Calculated properties

crystal; case; functional; remark; initial-state O 1s core-level binding energy shift relative to the O average in the defect-free film [eV]; ΔE_B(O 1s, initial state) with respect to the same site in the defect-free cell [eV]
amorphous indium-zinc oxide (1:1 In:Zn); "O atom (bonded to 2 In and 1 Zn; 3.98 Å from the defect) at an O vacancy with one H 2.2 Å away (charge -1; as H on metal; the missing O was bonded to 2 In and 1 Zn; the metals nearest to the vacant site are Zn at 1.7 Å, In at 1.7 Å, In at 1.9 Å, Zn at 3.1 Å and Zn at 3.5 Å)"; DFT (r2SCAN); "not checked against measurements; a learned potential made the glass; it may ionize in a larger cell; metals trap two of the electrons, and in HSE06 such forms are almost never as stable as charge +1; without the cell's charged background, about 0.2 eV higher per unit of positive charge; with the core hole its sign may differ"; -0.53; -0.18
amorphous In-Zn oxide (In:Zn = 2:1); "O atom (bonded to 1 In and 3 Zn; 3.73 Å from the defect) at two interstitial H from a split H2 (charge 0; as one H on metal and a hydroxyl; the metals nearest to either H are Zn at 1.7 Å, In at 2.1 Å, In at 2.6 Å, In at 2.8 Å and In at 2.9 Å)"; DFT (r2SCAN); "not checked against measurements; a learned potential made the glass; with the core hole its sign may differ"; -0.16; 0.08